Computed values

| formula | symmetry | method | remark | result |
|---|---|---|---|---|
| Nb2Mn4Ga3C3 | No. 12 | DFT-r2SCAN | the magnetic order is undecided | total magnetic moment per atom 0.00 μB per atom |
| ScHfGe2N5 | No. 12 | DFT-r2SCAN | - | formation enthalpy -0.98 eV atom⁻¹ |
| BeSi2B10C2 | No. 12 | a learned potential, on a structure that the potential relaxed and DFT didn't | - | volume of the MLFF-optimized structure without DFT optimization 8.60 Å3/atom; energy of formation ΔE_f from a machine-learned interatomic potential at the geometry optimized with that potential rather than DFT 0.029 eV atom⁻¹; energy relative to competing phases from a machine-learning potential, on a geometry optimized with the potential but not with DFT 210 meV/atom |
| Mo5N4 | No. 65 | DFT-r2SCAN | - | calculated band-gap energy 0.00 eV |
| Y2Fe3Os | R-3m | DFT-r2SCAN | - | formation enthalpy -0.11 eV atom⁻¹ |
| Cr2Ga3Si | No. 5 | DFT-r2SCAN | - | maximum on-site magnetic moment 2.86 μ_B; magnetization 0.01 T; unsigned degree of spin polarisation at E_F 1 % |
| BaMg2O3 | No. 71 | the RPA on formation and cohesion (on r²SCAN's orbitals) | - | RPA cohesive energy 4.92 eV atom⁻¹; E_f (RPA) -2.93 eV atom⁻¹ |
| Ru2VO5 | No. 63 | r²SCAN+U | - | formation enthalpy -1.45 eV atom⁻¹ |
| CuMnS4 | No. 14 | DFT-r2SCAN | - | shear modulus G 39 GPa; tensile modulus 100 GPa |
| LaZnSiSb | No. 1 | r²SCAN+rVV10 | - | formation enthalpy -0.68 eV atom⁻¹ |
| YInW2N6 | P21/m | DFT-r2SCAN | - | total magnetic moment per atom 0.00 μB per atom |
| Li7MgMn6Se7Br7 | P3 | r²SCAN+U+rVV10 | - | total magnetic moment per atom 0.00 μB per atom |